Calculated properties

With PBE+U, we obtain for CuVP2O8 (space group P21/m) a volume of 12.2 Å³/atom.
With DFT (PBEsol), we obtain for Na2TaNbO6 (space group Pmm2) a volume of 12.3 Å³/atom.
Calculations on ordered PbS0.4Se0.4Te0.2 (space group I-4m2) with DFT (PBEsol) (remark: doubtful: it relaxed to a cell whose proportions differ from the given one's by over 8%) yield a volume of 32.3 Å³/atom.
Calculations on Na2CuCl3 (space group P-3m1) with optB88-vdW yield a volume of 20.3 Å³/atom.